Computed values

Calculations on tetragonal Co2BaGe2 (I4/mmm, No. 139) with r2SCAN yield a density of electronic states g(E) within roughly 0.2 eV on either side of the Fermi level of 0.324 states/eV per atom.
With vdW-DF3-opt2, we obtain for an ultrathin sheet of monoclinic Zr3Hf2Se4Te6 (Cm, No. 8) (number of layers: 1) a density of electronic states g(E) within roughly 0.2 eV on either side of the Fermi level of 0.208 states/eV per atom.
With HISS, we obtain for a (001)-oriented surface of orthorhombic In2RhLa (Cmcm, No. 63) (film 4.0 angstroms in thickness) (remark: doubtful) a density of electronic states g(E) within roughly 0.2 eV on either side of the Fermi level of 1.166 states/eV per atom.
With PBEsol, we obtain for a (110)-oriented surface of monoclinic Sn2Mg (C2/m, No. 12) (film 12.3 angstroms in thickness) a density of electronic states g(E) within roughly 0.2 eV on either side of the Fermi level of 0.442 states/eV per atom.
With PBEsol, we obtain for a thin film exposing the (100) face of Zn2Pd3Pt2 (slab thickness of about 13 Å, indexed in the ordered cell, Pd atoms nearest the surface replaced with Cu) a density of electronic states g(E) within roughly 0.2 eV on either side of the Fermi level of 0.577 states/eV per atom.
With OFR2, we obtain for ScAgZn2 (Fm-3m) a density of electronic states g(E) within roughly 0.2 eV on either side of the Fermi level of 0.374 states/eV per atom and an average electron speed at the Fermi level of 6.030 10⁵ m/s.
Calculations on the (0001) surface of Cu2Sn3 (P63/mmc) (12.6 Å film) with HSE06 yield a density of electronic states g(E) within roughly 0.2 eV on either side of the Fermi level of 0.420 states/eV per atom.
With PBEsol, we obtain for a (100)-oriented surface of tetragonal FeYSi (P4/nmm, No. 129) (film 12.0 angstroms in thickness) a density of electronic states g(E) within roughly 0.2 eV on either side of the Fermi level of 0.906 states/eV per atom, a DOS spin polarization near E_F of -33.20 % and a maximum site-projected spin moment of 1.411 μ_B.
Calculations on a (100)-oriented surface of tetragonal InIr2Ca2 (P4/mbm, No. 127) (film 13.7 angstroms in thickness) with HSE06 yield a density of electronic states g(E) within roughly 0.2 eV on either side of the Fermi level of 0.332 states/eV per atom.
With PBEsol, we obtain for a (100)-oriented surface of tetragonal PtCo2W (I-4m2, No. 119) (film 3.7 angstroms in thickness) a density of electronic states g(E) within roughly 0.2 eV on either side of the Fermi level of 1.273 states/eV per atom, a DOS spin polarization near E_F of -48.19 % and a maximum site-projected spin moment of 1.327 μ_B.
Calculations on a (11-20)-oriented surface of rhombohedral Fe2LaSi (R3m, No. 160) (film 5.9 angstroms in thickness) with r2SCAN yield a density of electronic states g(E) within roughly 0.2 eV on either side of the Fermi level of 0.727 states/eV per atom, a DOS spin polarization near E_F of -14.44 % and a maximum site-projected spin moment of 2.558 μ_B.
With rev-vdW-DF2, we obtain for a (001)-oriented surface of orthorhombic V3SiC (Pnma, No. 62) (film 5.6 angstroms in thickness) a density of electronic states g(E) within roughly 0.2 eV on either side of the Fermi level of 1.061 states/eV per atom.